DFT results

Task: estimate the PBEsol ΔSCF on r2SCAN+rVV10 geometries result for a C atom (in C4H11HfO2; bonded to 3 H and C; one of 2 alike) of the adsorbed product of the step O-Hf(OEt)3* → O-HfH(OEt)2* + MeCH=O (earlier: Hf(OEt)4 monomer binds at O-H and loses OEt as EtOH) on α-cristobalite SiO2(101) with 4.9 single silanols per nm² (coverage 0.61 per nm²) (remark: not checked against measurements; the product may have lower forms).
Answer: core-level C 1s binding-energy shift (relative to C bonded to 3 H and C in gaseous Hf(OEt)4) -0.07 eV

Task: estimate the HSE06 ΔSCF on r2SCAN+rVV10 geometries result for a C atom (bonded to 3 H and Si; one of 3 alike) of intact adsorbed SiMe3(NMe2) on bare monoclinic HfO2(001) (coverage 0.95 per nm²) (remark: not checked against measurements; the surface is metastable, as it has a lower form; a bond of the surface opens).
Answer: core-level C 1s binding-energy shift (relative to C bonded to 3 H and Si in gaseous SiMe3(NMe2)) 0.03 eV

Task: estimate the r2SCAN ΔSCF on r2SCAN+rVV10 geometries result for a C atom (in C2H6ClSi; bonded to 3 H and Si; C-Si 1.88 Å) of reacted SiMe2Cl2 (split into C2H6ClSi (on O) and Cl (on Al)) on bare, unpassivated (0001) surface of the α polymorph of Al2O3 (surface coverage 0.73 nm⁻²) (remark: not checked against measurements; other products may be lower).
Answer: core-level C 1s binding-energy shift (relative to C bonded to 3 H and Si in gaseous SiMe2Cl2) -0.99 eV, initial-state part of the C 1s shift (relative to C bonded to 3 H and Si in gaseous SiMe2Cl2) 0.13 eV and final-state (screening) part of the C 1s shift (relative to C bonded to 3 H and Si in gaseous SiMe2Cl2) -1.12 eV